Crystal; Space group; Theory; Hole conductivity effective mass (directional harmonic mean) [m_e]
CuAuNa2O4; Amm2; mBJ; 2.667
GaAlSbAs; Cm; LAK; 0.174
NbTaS5; Pmn21; PBE; 0.967
GeSi3C4; Cm; r2SCAN; 0.630